With r2SCAN, we obtain for Rb3Co2H9 [P-3m1] a theoretical density of 3.44 g/cm^3 and a cohesive energy of 2.47 eV atom⁻¹.
With r2SCAN, we obtain for HfZnAl2 [P4/mmm] a theoretical density of 7.57 g/cm^3, a decomposition energy ΔE<sub>d</sub> (compound minus competing phases) of -11 meV atom⁻¹, a cohesive energy of 4.18 eV atom⁻¹ and a D(E<sub>F</sub>) of 0.24 per eV per atom.
Calculations on InCdRh<sub>3</sub>Y [P3m1, no. 156] with r2SCAN yield a theoretical density of 9.98 g/cm^3, a cohesive energy of 4.60 eV atom⁻¹ and a D(E<sub>F</sub>) of 0.238 per eV per atom.
Calculations on AcLa<sub>3</sub>Sb<sub>2</sub> [P-4m2, no. 115] with PBEsol yield a theoretical density of 7.46 g/cm^3 and a D(E<sub>F</sub>) of 1.11 per eV per atom.
Calculations on HfNi<sub>2</sub>Sb [P6<sub>3</sub>/mmc, no. 194] with r2SCAN yield a theoretical density of 11.15 g/cm^3, a decomposition energy ΔE<sub>d</sub> (compound minus competing phases) of 50 meV atom⁻¹, a cohesive energy of 5.09 eV atom⁻¹ and a D(E<sub>F</sub>) of 0.66 per eV per atom.
With r2SCAN+rVV10, we obtain for HgCaO<sub>2</sub> [R-3m, no. 166] a theoretical density of 6.68 g/cm^3, a decomposition energy ΔE<sub>d</sub> (compound minus competing phases) of -90 meV atom⁻¹ and a cohesive energy of 4.12 eV atom⁻¹.
Calculations on NbScO<sub>4</sub> [C2, no. 5] with r2SCAN yield a theoretical density of 4.24 g/cm^3, a decomposition energy ΔE<sub>d</sub> (compound minus competing phases) of 42 meV atom⁻¹ and a cohesive energy of 6.96 eV atom⁻¹.
With r2SCAN+rVV10, we obtain for OsRuLaGe<sub>2</sub> [I-4m2, no. 119] a theoretical density of 10.25 g/cm^3, a decomposition energy ΔE<sub>d</sub> (compound minus competing phases) of 9 meV atom⁻¹, a cohesive energy of 6.13 eV atom⁻¹ and a D(E<sub>F</sub>) of 0.42 per eV per atom.
Calculations on TaSnN<sub>2</sub> [P6<sub>3</sub>/mmc, no. 194] with r2SCAN yield a theoretical density of 9.90 g/cm^3 and a D(E<sub>F</sub>) of 0.25 per eV per atom.
Calculations on K<sub>16</sub>Si<sub>7</sub>O<sub>12</sub> [P-43n, no. 218] with r2SCAN yield a theoretical density of 2.45 g/cm^3 and a cohesive energy of 3.99 eV atom⁻¹.
With r2SCAN+rVV10, we obtain for NbY<sub>2</sub>O<sub>4</sub>N [Pnma, no. 62] a theoretical density of 5.23 g/cm^3, a decomposition energy ΔE<sub>d</sub> (compound minus competing phases) of 39 meV atom⁻¹ and a cohesive energy of 7.17 eV atom⁻¹.
With vdW-DF3-opt2, we obtain for Ti<sub>3</sub>O<sub>5</sub>F<sub>2</sub> [I-4m2, no. 119] a theoretical density of 3.53 g/cm^3 and a decomposition energy ΔE<sub>d</sub> (compound minus competing phases) of 34 meV atom⁻¹.
With r2SCAN+rVV10, we obtain for LaSbS [P4/nmm, no. 129] a theoretical density of 6.16 g/cm^3, a decomposition energy ΔE<sub>d</sub> (compound minus competing phases) of -89 meV atom⁻¹, a cohesive energy of 5.21 eV atom⁻¹ and a D(E<sub>F</sub>) of 0.09 per eV per atom.
Calculations on CuAgLu<sub>2</sub>Te<sub>4</sub> [P-4, no. 81] with r2SCAN+rVV10 yield a theoretical density of 7.84 g/cm^3, a decomposition energy ΔE<sub>d</sub> (compound minus competing phases) of 40 meV atom⁻¹ and a cohesive energy of 4.27 eV atom⁻¹.
Calculations on Ge2As2Se3S2 [P-3m1] with optB86b-vdW yield a theoretical density of 5.07 g/cm^3.
With r2SCAN, we obtain for AgAlGe [Ama2] a theoretical density of 6.51 g/cm^3, a decomposition energy ΔE<sub>d</sub> (compound minus competing phases) of 298 meV atom⁻¹, a cohesive energy of 3.18 eV atom⁻¹ and a D(E<sub>F</sub>) of 0.37 per eV per atom.
With r2SCAN+U, we obtain for LiNbO3-type FeInO3 [R3c] a theoretical density of 6.40 g/cm^3 and a decomposition energy ΔE<sub>d</sub> (compound minus competing phases) of 35 meV atom⁻¹.
With r2SCAN, we obtain for Rh<sub>2</sub>Ru<sub>2</sub>Li [R3m, no. 160] a theoretical density of 10.17 g/cm^3, a cohesive energy of 5.06 eV atom⁻¹ and a D(E<sub>F</sub>) of 0.756 per eV per atom.
Calculations on InBiTe<sub>3</sub> [P2<sub>1</sub>/m, no. 11] with r2SCAN+rVV10 yield a theoretical density of 7.06 g/cm^3 and a cohesive energy of 2.86 eV atom⁻¹.
Calculations on Hg2SnCl6 [P-1] with r2SCAN yield a theoretical density of 5.05 g/cm^3, a decomposition energy ΔE<sub>d</sub> (compound minus competing phases) of 18 meV atom⁻¹ and a cohesive energy of 2.25 eV atom⁻¹.
With PBEsol, we obtain for La3PbO [Pm-3m] a theoretical density of 8.44 g/cm^3 and a D(E<sub>F</sub>) of 0.89 per eV per atom.
With r2SCAN+rVV10, we obtain for LuYRh4 [F-43m] a theoretical density of 10.94 g/cm^3, a decomposition energy ΔE<sub>d</sub> (compound minus competing phases) of 3 meV atom⁻¹, a cohesive energy of 6.14 eV atom⁻¹ and a D(E<sub>F</sub>) of 0.50 per eV per atom.
With r2SCAN+D4, we obtain for BiCl<sub>3</sub> [Cmcm, no. 63] a theoretical density of 5.15 g/cm^3. Experiment gives BiCl3 (Pna21) a density of 4.75 g/cm³ (printed as specific gravity).
With r2SCAN+rVV10, we obtain for Na6Ba2CdO6 [P-31m] a theoretical density of 4.45 g/cm^3, a decomposition energy ΔE<sub>d</sub> (compound minus competing phases) of 68 meV atom⁻¹ and a cohesive energy of 3.69 eV atom⁻¹.
With r2SCAN+rVV10, we obtain for VLi<sub>2</sub>OF<sub>5</sub> [Imm2, no. 44] a theoretical density of 2.54 g/cm^3, a decomposition energy ΔE<sub>d</sub> (compound minus competing phases) of 77 meV atom⁻¹ and a cohesive energy of 4.70 eV atom⁻¹.
With r2SCAN, we obtain for BaB<sub>2</sub>O<sub>4</sub>H<sub>2</sub> [C2/m, no. 12] a theoretical density of 3.37 g/cm^3, a decomposition energy ΔE<sub>d</sub> (compound minus competing phases) of 285 meV atom⁻¹ and a cohesive energy of 5.35 eV atom⁻¹.
With r2SCAN+rVV10, we obtain for WNaO<sub>3</sub> [Pm-3m, no. 221] a theoretical density of 7.31 g/cm^3, a decomposition energy ΔE<sub>d</sub> (compound minus competing phases) of 6 meV atom⁻¹, a cohesive energy of 5.94 eV atom⁻¹ and a D(E<sub>F</sub>) of 0.19 per eV per atom.
With r2SCAN, we obtain for CaZnSn2P4 [I-4] a theoretical density of 3.76 g/cm^3, a decomposition energy ΔE<sub>d</sub> (compound minus competing phases) of 144 meV atom⁻¹ and a cohesive energy of 3.31 eV atom⁻¹.
Calculations on VO<sub>2</sub>F [Cc, no. 9] with r2SCAN yield a theoretical density of 3.49 g/cm^3, a decomposition energy ΔE<sub>d</sub> (compound minus competing phases) of 52 meV atom⁻¹ and a cohesive energy of 5.40 eV atom⁻¹.
With r2SCAN, we obtain for ScOs2 [P63/mmc] a theoretical density of 14.26 g/cm^3, a decomposition energy ΔE<sub>d</sub> (compound minus competing phases) of -181 meV atom⁻¹, a cohesive energy of 7.18 eV atom⁻¹ and a D(E<sub>F</sub>) of 0.88 per eV per atom.
With r2SCAN+rVV10, we obtain for LiIn2Se3I [Cm] a theoretical density of 4.80 g/cm^3, a decomposition energy ΔE<sub>d</sub> (compound minus competing phases) of 16 meV atom⁻¹ and a cohesive energy of 3.21 eV atom⁻¹.
Calculations on TcSmPO [P4/nmm, no. 129] with r2SCAN yield a theoretical density of 7.40 g/cm^3, a decomposition energy ΔE<sub>d</sub> (compound minus competing phases) of 7 meV atom⁻¹ and a D(E<sub>F</sub>) of 0.45 per eV per atom.